Computed values

Pd₃P₂S₈ (P3̄m1) was studied in DFT (PBE), where its theoretical direct band gap equals 1.66 eV.
Within DFT (PBE), Pb₂S₆O₆(SO₄) (C2) is found to have a theoretical direct band gap of 3.09 eV.